When an interstitial H atom close to the interface of a-Al₂O₃ with bixbyite-type In₂O₃(001) (2.1 Å inside a-Al₂O₃ from interface 1, coordinated by 1 O (q = +1) or 1 Al (q = -1)) is calculated with r2SCAN (remark: one site in one model; one charge is only metastable; the same calculation in HSE06 missed its lab check), the transition level above valence band of bixbyite In2O3 (+1/-1) is 3.39 eV.